Relaxed structures from a DFT study of Ga on Si's site at the Si core of the Frank partial of vacancy type in SiC (P63mc)

They can include metastable forms and reference structures, such as a clean host or a free molecule. Learned potentials proposed many of the starting structures, and made any amorphous part.

The defect in the dipole's cell (C360GaSi359, charge +1), relaxed in r2SCAN:
720
Lattice="15.9459 -19.0004 0.0069 16.0182 19.0004 0.1043 0 0 12.3107" pbc="T T T"
C 14.194 -6.49 0.041
Si 24.799 -8.034 0.065
C 19.477 -6.551 0.056
Si 15.978 -5.932 0.053
Si 21.23 -5.874 0.063
C 16.025 -4.061 0.078
C 21.237 -4.013 0.074
C 10.711 -3.708 0.056
Si 17.786 -3.442 0.076
Si 12.549 -3.336 0.083
Si 22.969 -3.339 0.097
Si 28.181 -2.339 0.092
C 17.86 -1.568 0.093
C 23.066 -1.477 0.143
Si 16.121 -0.935 0.112
Si 21.294 -0.938 0.097
C 16.11 0.93 0.126
Si 19.482 1.553 0.081
C 8.991 2.865 0.111
C 24.683 3.124 0.133
Si 26.528 3.336 0.103
C 14.289 3.411 0.131
C 19.48 3.424 0.09
Si 10.735 3.747 0.137
Si 16.024 4.06 0.111
C 10.69 5.606 0.103
Si 7.121 5.748 0.062
C 16.008 5.932 0.096
Si 12.458 6.377 0.102
Si 17.766 6.575 0.088
C 7.129 7.657 0.062
C 12.468 8.256 0.088
Si 10.66 8.685 0.082
Si 15.992 9.079 0.081
C 10.663 10.57 0.069
C 12.693 -1.51 0.154
Si 10.982 -0.869 0.211
C 28.113 -0.34 0.184
Si 14.379 1.551 0.163
C 11.047 0.92 0.268
Si 9.227 1.025 0.384
Si 24.283 1.357 0.367
Si 6.362 0.231 1.224
C 8.002 -3.318 1.407
Si 4.465 -2.306 1.429
C 4.501 -0.357 1.358
C 16.789 -16.755 1.493
C 18.621 -14.201 1.527
C 13.233 -14.042 1.524
Si 15.034 -13.49 1.528
Si 20.41 -13.517 1.549
C 15.042 -11.573 1.548
C 9.731 -11.095 1.532
Si 13.287 -10.823 1.544
C 7.946 -8.386 1.509
Si 11.514 -8.147 1.542
C 6.168 -5.674 1.482
Si 7.973 -5.223 1.466
C 2.637 -2.903 1.464
Si 0.812 0.321 1.463
Si 22.109 1.54 1.517
C 6.354 2.286 1.48
Si 2.672 2.878 1.482
C 20.403 -11.587 1.572
Si 18.609 -10.998 1.562
C 18.598 -9.098 1.576
C 13.266 -8.933 1.556
C 23.927 -8.743 1.602
Si 16.829 -8.46 1.572
Si 22.119 -8.307 1.593
C 16.841 -6.571 1.59
C 22.118 -6.439 1.601
C 11.519 -6.266 1.554
Si 18.605 -5.942 1.597
Si 13.338 -5.833 1.582
Si 23.868 -5.719 1.612
C 18.637 -4.069 1.614
C 13.397 -3.984 1.618
C 23.845 -3.902 1.622
Si 15.179 -3.419 1.622
Si 20.382 -3.415 1.615
Si 9.82 -3.01 1.598
Si 25.492 -2.975 1.614
C 29.127 -2.953 1.618
C 20.455 -1.556 1.633
Si 24.201 -1.12 1.633
Si 18.704 -0.939 1.635
C 30.925 -0.315 1.607
Si 27.2 0.514 1.646
C 18.667 0.927 1.629
C 27.367 2.509 1.623
Si 29.191 3.022 1.618
Si 8.041 3.309 1.625
C 16.888 3.44 1.648
C 22.071 3.385 1.619
Si 18.63 4.061 1.631
C 8.032 5.22 1.612
C 23.927 5.662 1.642
C 13.372 5.842 1.643
C 18.638 5.934 1.626
Si 25.752 6.012 1.632
Si 9.779 6.099 1.636
Si 15.124 6.538 1.635
Si 20.411 6.513 1.62
C 9.799 7.984 1.622
Si 7.984 8.376 1.603
C 15.124 8.424 1.623
C 20.419 8.393 1.616
Si 23.994 8.727 1.623
Si 13.329 8.942 1.624
Si 18.655 9.079 1.616
C 13.32 10.844 1.613
C 18.645 10.976 1.607
Si 11.512 11.303 1.605
Si 22.204 11.418 1.606
Si 16.862 11.631 1.608
C 11.497 13.226 1.598
C 16.848 13.553 1.599
Si 13.228 14.08 1.608
Si 18.645 14.172 1.589
Si 14.989 16.742 1.596
C 15.275 -1.554 1.656
Si 13.548 -0.915 1.69
C 25.249 0.446 1.699
C 13.569 0.927 1.719
Si 16.938 1.564 1.658
C 11.679 3.323 1.687
Si 23.861 3.827 1.651
Si 13.408 3.991 1.669
C 9.952 -1.178 1.78
Si 11.829 1.508 1.782
C 8.768 -0.069 2.034
C 7.289 -0.561 2.607
Si 7.186 -2.51 2.901
Si 3.579 0.305 2.933
C 14.05 -16.696 3.046
Si 15.885 -16.099 3.039
Si 8.848 -7.847 3.047
C 8.834 -5.95 3.022
Si 5.317 -4.947 3.014
C 5.352 -3.003 2.977
C 1.735 -0.327 2.985
C 3.593 2.237 3.01
Si 5.411 2.909 3.029
C 15.916 -14.175 3.063
Si 17.718 -13.556 3.07
Si 12.385 -13.299 3.066
C 17.718 -11.638 3.095
C 12.383 -11.388 3.079
Si 15.944 -10.971 3.091
Si 21.267 -10.886 3.12
Si 10.638 -10.567 3.072
C 15.935 -9.076 3.106
C 21.253 -8.997 3.126
C 10.601 -8.679 3.077
Si 14.178 -8.369 3.101
Si 19.474 -8.436 3.12
Si 24.802 -8.044 3.146
C 14.194 -6.491 3.12
C 19.481 -6.547 3.134
C 24.805 -6.173 3.148
Si 15.98 -5.932 3.131
Si 21.235 -5.869 3.14
Si 10.662 -5.571 3.092
Si 26.526 -5.271 3.148
C 10.71 -3.708 3.134
C 26.498 -3.335 3.148
Si 21.348 -0.916 3.144
Si 29.987 0.35 3.144
C 21.258 0.916 3.081
Si 19.525 1.555 3.145
C 5.387 4.872 3.08
Si 7.121 5.747 3.139
C 7.129 7.656 3.139
C 10.667 10.565 3.146
C 21.306 10.848 3.146
C 15.978 10.979 3.149
Si 19.541 11.587 3.144
C 14.155 13.486 3.145
C 19.534 13.506 3.129
Si 15.937 14.181 3.138
C 15.917 16.111 3.13
Si 17.741 16.747 3.108
C 16.028 -4.061 3.157
C 21.252 -3.998 3.151
Si 17.789 -3.439 3.156
Si 12.548 -3.336 3.161
Si 22.991 -3.323 3.156
Si 28.176 -2.348 3.152
C 17.865 -1.565 3.178
C 12.69 -1.511 3.232
C 23.154 -1.412 3.174
Si 16.126 -0.935 3.195
C 28.088 -0.28 3.168
C 16.129 0.931 3.212
Si 14.39 1.551 3.246
C 8.991 2.866 3.189
C 24.701 3.09 3.179
Si 26.553 3.321 3.158
C 14.293 3.411 3.21
C 19.482 3.425 3.167
Si 10.734 3.747 3.215
Si 21.23 4.006 3.154
Si 16.029 4.058 3.19
C 26.602 5.242 3.169
C 10.69 5.606 3.181
C 16.01 5.931 3.175
C 21.27 5.861 3.163
Si 23.068 6.34 3.171
Si 12.458 6.375 3.18
Si 17.768 6.573 3.166
C 23.076 8.209 3.165
C 12.47 8.254 3.166
C 17.77 8.464 3.157
Si 10.663 8.682 3.159
Si 21.32 8.96 3.156
Si 15.993 9.077 3.159
Si 14.179 11.548 3.151
Si 10.98 -0.869 3.289
C 11.045 0.92 3.347
Si 24.486 1.265 3.33
Si 9.225 1.025 3.462
Si 6.363 0.231 4.301
C 4.503 -0.357 4.435
Si 7.973 -5.223 4.543
C 8.001 -3.319 4.484
C 2.638 -2.904 4.541
Si 4.466 -2.306 4.507
Si 0.809 0.321 4.536
C 16.792 -16.755 4.571
C 18.622 -14.201 4.605
C 13.236 -14.042 4.603
Si 15.038 -13.489 4.606
Si 20.411 -13.518 4.627
C 15.042 -11.572 4.626
C 9.73 -11.103 4.608
Si 18.61 -10.997 4.639
Si 13.285 -10.827 4.621
C 13.265 -8.935 4.635
Si 16.831 -8.458 4.65
C 7.947 -8.384 4.586
Si 11.514 -8.147 4.62
C 11.519 -6.266 4.632
C 6.168 -5.674 4.56
Si 22.198 1.518 4.552
C 6.354 2.286 4.557
Si 2.674 2.878 4.559
C 20.403 -11.588 4.651
C 18.599 -9.097 4.654
C 23.927 -8.748 4.681
Si 22.12 -8.308 4.67
C 16.845 -6.568 4.668
C 22.12 -6.438 4.678
Si 18.61 -5.937 4.674
Si 13.338 -5.833 4.66
Si 23.869 -5.718 4.685
C 18.648 -4.061 4.69
C 13.396 -3.984 4.695
C 23.85 -3.894 4.691
Si 15.178 -3.419 4.698
Si 20.398 -3.401 4.689
Si 9.819 -3.011 4.676
Si 25.508 -2.991 4.69
C 29.125 -2.943 4.687
C 15.271 -1.555 4.731
C 20.501 -1.532 4.697
Si 24.24 -1.127 4.711
Si 18.734 -0.937 4.708
C 30.916 -0.312 4.671
Si 27.278 0.505 4.708
C 18.731 0.93 4.715
Si 16.973 1.564 4.741
C 27.383 2.511 4.699
Si 29.208 3.026 4.694
Si 8.041 3.309 4.703
C 16.897 3.439 4.728
C 22.086 3.36 4.679
Si 23.865 3.797 4.693
Si 13.409 3.991 4.747
Si 18.637 4.058 4.71
C 8.032 5.22 4.69
C 23.932 5.639 4.712
C 13.372 5.842 4.721
C 18.64 5.932 4.705
Si 25.75 6.002 4.702
Si 9.779 6.099 4.713
Si 15.125 6.537 4.713
Si 20.41 6.516 4.7
C 9.8 7.984 4.701
Si 7.984 8.373 4.681
C 15.125 8.422 4.701
C 20.417 8.394 4.695
Si 23.995 8.731 4.7
Si 13.331 8.94 4.702
Si 18.655 9.079 4.694
C 13.322 10.839 4.691
C 18.645 10.976 4.685
Si 11.514 11.296 4.686
Si 22.204 11.418 4.683
Si 16.862 11.63 4.686
C 11.501 13.215 4.682
C 16.849 13.551 4.677
Si 13.228 14.078 4.682
Si 18.646 14.172 4.666
Si 14.989 16.747 4.669
Si 13.545 -0.915 4.767
C 25.363 0.414 4.763
C 13.568 0.927 4.795
C 11.68 3.323 4.764
C 9.951 -1.179 4.858
Si 11.828 1.508 4.859
C 8.766 -0.07 5.112
C 7.288 -0.562 5.685
Si 7.186 -2.51 5.979
Si 3.58 0.305 6.009
C 14.056 -16.696 6.125
Si 15.889 -16.098 6.118
C 15.918 -14.174 6.141
Si 17.719 -13.556 6.148
Si 12.383 -13.308 6.144
Si 10.636 -10.568 6.148
Si 8.848 -7.847 6.125
C 8.834 -5.95 6.101
Si 5.317 -4.947 6.092
C 5.352 -3.003 6.055
C 1.737 -0.327 6.058
C 3.594 2.237 6.088
Si 5.411 2.909 6.107
C 17.719 -11.637 6.172
C 12.376 -11.396 6.157
Si 15.945 -10.97 6.168
Si 21.267 -10.885 6.198
C 15.936 -9.076 6.183
C 21.254 -8.996 6.204
C 10.601 -8.679 6.153
Si 14.178 -8.368 6.177
Si 19.474 -8.436 6.197
Si 24.802 -8.044 6.222
C 14.195 -6.49 6.196
C 19.482 -6.546 6.211
C 24.805 -6.173 6.223
Si 15.98 -5.932 6.208
Si 21.237 -5.868 6.216
Si 10.662 -5.571 6.17
Si 26.528 -5.272 6.229
C 16.028 -4.061 6.232
C 21.257 -3.997 6.225
C 10.71 -3.708 6.212
Si 17.789 -3.439 6.229
Si 12.547 -3.336 6.238
Si 22.999 -3.329 6.23
C 26.502 -3.334 6.231
Si 28.185 -2.35 6.229
C 17.866 -1.564 6.239
C 23.177 -1.418 6.24
Si 21.383 -0.912 6.229
C 28.114 -0.279 6.233
Si 30.003 0.349 6.219
C 21.414 0.933 6.215
Si 19.598 1.561 6.24
Si 26.581 3.312 6.241
C 19.499 3.424 6.246
Si 21.247 3.994 6.233
C 5.387 4.873 6.158
C 26.585 5.226 6.246
Si 7.121 5.748 6.218
C 21.277 5.852 6.235
Si 23.07 6.342 6.238
Si 17.769 6.572 6.243
C 7.13 7.656 6.218
C 23.076 8.21 6.236
C 12.47 8.254 6.243
C 17.77 8.463 6.235
Si 10.663 8.682 6.238
Si 21.32 8.961 6.233
Si 15.993 9.077 6.237
C 10.667 10.566 6.227
C 21.306 10.848 6.224
C 15.978 10.979 6.227
Si 14.179 11.547 6.227
Si 19.541 11.587 6.221
C 14.156 13.486 6.22
C 19.533 13.506 6.207
Si 15.938 14.181 6.214
C 15.918 16.11 6.203
Si 17.742 16.747 6.184
C 12.689 -1.511 6.309
Si 16.126 -0.936 6.263
C 16.131 0.929 6.277
Si 24.804 1.236 6.298
Si 14.391 1.551 6.317
C 8.99 2.866 6.266
C 24.653 3.038 6.252
C 14.295 3.411 6.287
Si 10.734 3.747 6.292
Si 16.031 4.058 6.267
C 10.69 5.606 6.259
C 16.011 5.931 6.252
Si 12.458 6.376 6.257
Si 10.979 -0.869 6.366
C 11.044 0.919 6.423
Si 9.224 1.025 6.539
Si 6.362 0.231 7.38
C 4.501 -0.357 7.514
C 6.168 -5.674 7.638
Si 7.973 -5.223 7.621
C 8.001 -3.318 7.562
C 2.636 -2.903 7.619
Si 4.465 -2.306 7.585
Si 0.819 0.321 7.611
C 6.354 2.286 7.635
Si 2.674 2.879 7.638
C 16.793 -16.754 7.65
C 18.622 -14.2 7.683
C 13.234 -14.043 7.681
Si 15.037 -13.489 7.683
Si 20.411 -13.517 7.705
C 15.041 -11.572 7.702
C 20.404 -11.587 7.729
C 9.73 -11.097 7.684
Si 18.61 -10.997 7.717
Si 13.285 -10.826 7.699
C 18.599 -9.097 7.731
C 13.265 -8.935 7.709
Si 16.83 -8.459 7.727
C 7.946 -8.386 7.664
Si 22.119 -8.307 7.747
Si 11.514 -8.148 7.697
C 16.843 -6.569 7.745
C 11.519 -6.267 7.709
Si 13.338 -5.833 7.736
C 20.473 -1.542 7.747
C 30.939 -0.314 7.74
Si 18.645 14.172 7.744
Si 14.995 16.743 7.744
C 23.927 -8.743 7.761
C 22.119 -6.438 7.755
Si 18.608 -5.94 7.751
Si 23.87 -5.721 7.76
C 18.643 -4.065 7.764
C 13.397 -3.984 7.772
C 23.851 -3.903 7.764
Si 15.179 -3.419 7.774
Si 20.389 -3.408 7.758
Si 9.819 -3.011 7.754
Si 25.504 -2.987 7.771
C 29.133 -2.955 7.759
C 15.274 -1.555 7.804
Si 24.216 -1.137 7.795
Si 13.547 -0.915 7.842
Si 18.719 -0.938 7.77
Si 27.285 0.495 7.793
C 18.717 0.93 7.77
Si 16.965 1.564 7.801
C 27.38 2.505 7.783
Si 29.206 3.024 7.773
Si 8.041 3.309 7.781
C 11.679 3.323 7.841
C 16.898 3.439 7.803
C 22.077 3.38 7.783
Si 23.856 3.829 7.789
Si 13.409 3.991 7.823
Si 18.641 4.057 7.789
C 8.032 5.22 7.768
C 23.928 5.659 7.77
C 13.372 5.843 7.798
C 18.642 5.931 7.782
Si 25.749 6.012 7.788
Si 9.778 6.099 7.791
Si 15.124 6.538 7.789
Si 20.415 6.507 7.778
C 9.799 7.984 7.779
Si 7.985 8.376 7.76
C 15.124 8.424 7.778
C 20.42 8.389 7.772
Si 23.993 8.727 7.777
Si 13.329 8.943 7.78
Si 18.656 9.077 7.772
C 13.32 10.844 7.769
C 18.645 10.975 7.763
Si 11.512 11.303 7.768
Si 22.204 11.418 7.761
Si 16.862 11.631 7.764
C 11.497 13.227 7.769
C 16.848 13.553 7.755
Si 13.231 14.079 7.758
C 9.951 -1.179 7.936
C 25.347 0.407 7.852
C 13.568 0.926 7.866
Si 11.828 1.508 7.934
Si 22.165 1.538 7.86
C 8.766 -0.07 8.189
C 7.288 -0.562 8.763
C 5.351 -3.003 9.132
Si 7.186 -2.51 9.057
C 1.733 -0.326 9.14
Si 3.578 0.305 9.089
Si 24.312 1.358 9.115
C 14.045 -16.7 9.205
Si 15.884 -16.099 9.197
C 15.916 -14.174 9.218
Si 17.718 -13.556 9.225
Si 12.381 -13.294 9.221
C 17.718 -11.638 9.25
C 12.384 -11.385 9.236
Si 15.944 -10.97 9.245
Si 10.637 -10.568 9.228
C 10.601 -8.679 9.231
Si 8.848 -7.848 9.203
C 8.834 -5.95 9.178
Si 10.662 -5.571 9.248
Si 5.317 -4.947 9.17
C 28.169 -0.345 9.23
C 3.593 2.237 9.167
Si 5.411 2.909 9.185
C 5.387 4.872 9.236
Si 21.267 -10.883 9.276
C 15.935 -9.076 9.26
C 21.254 -8.992 9.283
Si 14.178 -8.368 9.254
Si 19.473 -8.437 9.275
Si 24.8 -8.034 9.304
C 14.194 -6.491 9.273
C 19.478 -6.55 9.289
C 24.802 -6.157 9.307
Si 15.979 -5.932 9.285
Si 21.231 -5.872 9.293
Si 26.521 -5.248 9.316
C 16.027 -4.061 9.309
C 21.24 -4.009 9.299
C 10.71 -3.708 9.289
Si 17.789 -3.44 9.305
Si 12.548 -3.336 9.315
Si 22.973 -3.34 9.291
C 26.491 -3.294 9.321
Si 28.196 -2.344 9.294
C 17.866 -1.565 9.315
C 23.075 -1.472 9.267
Si 16.126 -0.935 9.339
Si 21.302 -0.935 9.293
Si 30.022 0.337 9.279
C 16.124 0.93 9.346
C 21.222 0.902 9.323
Si 19.502 1.553 9.331
C 8.991 2.866 9.344
C 24.692 3.131 9.298
Si 26.537 3.342 9.311
C 19.485 3.423 9.332
Si 21.24 3.991 9.329
Si 16.028 4.058 9.342
C 26.598 5.256 9.316
C 10.69 5.607 9.337
Si 7.121 5.748 9.295
C 21.274 5.849 9.324
C 16.01 5.931 9.328
Si 23.071 6.331 9.323
Si 12.457 6.377 9.334
Si 17.768 6.573 9.32
C 7.129 7.657 9.296
C 23.077 8.203 9.316
C 12.468 8.256 9.321
C 17.769 8.464 9.312
Si 10.66 8.685 9.316
Si 21.321 8.959 9.31
Si 15.992 9.079 9.314
C 10.664 10.57 9.305
C 21.307 10.847 9.301
C 15.977 10.981 9.305
Si 14.178 11.551 9.306
Si 19.541 11.587 9.299
C 14.154 13.491 9.301
C 19.533 13.506 9.285
Si 15.937 14.183 9.294
C 15.916 16.113 9.285
Si 17.74 16.748 9.264
C 12.691 -1.511 9.385
Si 10.981 -0.869 9.443
Si 14.386 1.551 9.39
C 14.292 3.411 9.362
Si 10.734 3.747 9.369
C 11.045 0.919 9.499
Si 9.225 1.025 9.616
Si 6.362 0.231 10.458
C 8.002 -3.318 10.64
C 4.501 -0.357 10.592
C 16.789 -16.755 10.728
C 7.946 -8.387 10.742
C 6.168 -5.674 10.715
Si 7.973 -5.223 10.699
C 2.636 -2.903 10.697
Si 4.465 -2.306 10.663
Si 0.808 0.321 10.695
C 6.354 2.286 10.713
Si 2.673 2.878 10.716
C 18.621 -14.201 10.76
C 13.234 -14.033 10.758
Si 15.037 -13.487 10.761
Si 20.41 -13.517 10.782
C 15.043 -11.571 10.781
C 20.403 -11.587 10.806
C 9.728 -11.1 10.764
Si 18.609 -10.998 10.795
Si 13.287 -10.822 10.777
C 18.597 -9.099 10.809
C 13.266 -8.932 10.788
C 23.927 -8.742 10.837
Si 16.828 -8.46 10.805
Si 22.123 -8.298 10.825
Si 11.514 -8.147 10.775
C 16.84 -6.571 10.823
C 22.125 -6.422 10.833
C 11.519 -6.266 10.787
Si 18.604 -5.942 10.829
Si 13.338 -5.833 10.814
Si 23.876 -5.679 10.841
C 18.637 -4.069 10.844
C 13.397 -3.984 10.85
C 23.854 -3.834 10.848
Si 20.384 -3.418 10.844
Si 9.82 -3.011 10.831
Si 25.491 -2.854 10.849
C 29.123 -2.936 10.848
C 20.463 -1.556 10.848
C 30.913 -0.313 10.834
C 8.032 5.22 10.846
Si 7.984 8.377 10.837
C 20.418 8.394 10.849
Si 18.655 9.079 10.849
C 13.32 10.844 10.846
C 18.644 10.976 10.84
Si 11.512 11.306 10.843
Si 22.204 11.417 10.839
Si 16.861 11.632 10.842
C 11.499 13.227 10.84
C 16.848 13.553 10.833
Si 13.227 14.088 10.84
Si 18.645 14.172 10.822
Si 14.987 16.746 10.828
Si 15.179 -3.419 10.852
C 15.275 -1.554 10.882
Si 23.935 -1.049 10.866
Si 13.548 -0.915 10.92
Si 18.705 -0.941 10.86
Ga 27.504 0.575 10.857
C 23.912 0.78 10.881
C 13.568 0.927 10.944
C 18.656 0.924 10.861
Si 22.082 1.454 10.855
Si 16.931 1.563 10.887
C 27.327 2.601 10.857
Si 29.189 3.041 10.851
Si 8.041 3.309 10.858
C 11.679 3.323 10.918
C 22.096 3.314 10.858
C 16.886 3.44 10.882
Si 23.876 3.787 10.872
Si 13.408 3.992 10.9
Si 18.628 4.061 10.867
C 23.927 5.635 10.862
C 13.372 5.843 10.875
C 18.637 5.935 10.86
Si 25.75 6.004 10.865
Si 9.778 6.099 10.869
Si 15.124 6.538 10.867
Si 20.41 6.515 10.855
C 9.798 7.985 10.856
C 15.124 8.424 10.855
Si 23.994 8.726 10.856
Si 13.329 8.943 10.857
C 9.953 -1.178 11.014
Si 11.828 1.508 11.011
C 8.768 -0.069 11.267
C 7.289 -0.561 11.84
Si 7.186 -2.51 12.135
Si 5.317 -4.947 12.248
C 5.352 -3.003 12.21
C 1.732 -0.327 12.218
Si 3.577 0.305 12.166
C 3.593 2.237 12.244
C 14.039 -16.699 12.279
Si 15.88 -16.1 12.272
C 15.915 -14.175 12.295
Si 17.717 -13.557 12.303
Si 12.379 -13.296 12.302
C 17.718 -11.638 12.328
C 12.383 -11.385 12.313
Si 15.944 -10.971 12.324
Si 10.637 -10.568 12.305
C 15.935 -9.076 12.339
C 10.601 -8.678 12.308
Si 14.178 -8.368 12.333
Si 8.848 -7.848 12.28
C 8.834 -5.95 12.255
Si 10.662 -5.571 12.325
Si 5.41 2.909 12.262
C 5.386 4.872 12.313
Si 17.74 16.748 12.341
Si 21.267 -10.883 12.352
C 21.254 -8.992 12.357
Si 19.472 -8.438 12.352
C 24.801 -6.156 12.377
Si 26.518 -5.246 12.376
C 26.484 -3.296 12.376
Si 29.998 0.34 12.4
C 21.194 0.899 12.362
Si 21.237 3.994 12.389
C 26.595 5.253 12.408
C 21.272 5.851 12.388
Si 23.071 6.332 12.4
C 23.077 8.204 12.394
C 17.769 8.465 12.39
Si 21.321 8.96 12.388
C 21.306 10.848 12.379
C 15.977 10.981 12.383
Si 14.178 11.551 12.383
Si 19.541 11.587 12.377
C 14.155 13.491 12.378
C 19.533 13.506 12.363
Si 15.937 14.183 12.371
C 15.915 16.112 12.363
